Calculated properties

| crystal | case | theory | remark | segregation energy from a substitutional site in bulk Rh (negative if bound) [eV] |
|---|---|---|---|---|
| tungsten impurity at the CSL Σ3 (112)[1-10] symmetric tilt boundary in face-centred cubic rhodium | on the Rh site under the strongest compression, 1 solute/0.71 nm² | r2SCAN | this method missed its lab check | 0.07 |